First-principles data

We ran PBE+U on Cr3Mn3Ag4O12 (F222) and found that its volume is 12.1 Å³ per atom.
We ran DFT (PBEsol) on Cd3PbSe4 (No. 38) and found that its volume is 30.7 Å³ per atom.